Simulation summary

Within rev-vdW-DF2//r²SCAN+rVV10, the reaction AlMe2* → AlMe* + Me* (further dissociation; following AlMe3 → AlMe2* + Me*; the grafted Al is bonded to two O and one Zn of the surface) on bare wurtzite ZnO(10-10) (1.34 nm² cell) (remark: not checked against measurements) is found to have an energy change of the reaction of -0.09 eV.